Simulation summary

1. BaYTe2F (space group #123): DFT-PBEsol (remark: without LO-TO splitting) top optical phonon 391 cm⁻¹
2. BaCu3B2 (space group #191): PET-MAD-S 1.6 (machine-learned potential) (remark: without LO-TO splitting) top optical phonon 402 cm⁻¹
3. Rb4HgP2 (space group #166): HISS (remark: without LO-TO splitting) top optical phonon 338 cm⁻¹
4. A15 Ti3Pt, -2% biaxial strain parallel to (111): DFT-PBEsol (remark: without LO-TO splitting) top optical phonon 322 cm⁻¹
5. ordered Sn0.5Ge0.5P (space group #122): DFT (LDA) (remark: without LO-TO splitting) top optical phonon 347 cm⁻¹
6. Y3LuB4 (space group #8), +0.8% biaxial strain parallel to (001): DFT-PBEsol (remark: without LO-TO splitting) top optical phonon 938 cm⁻¹
7. NbWSe2Te2 (space group #187): rVV10 (remark: without LO-TO splitting) top optical phonon 268 cm⁻¹
8. CoAlGe (space group #129), -1% biaxial strain parallel to (110): hybrid DFT (HSE06) (remark: without LO-TO splitting) top optical phonon 386 cm⁻¹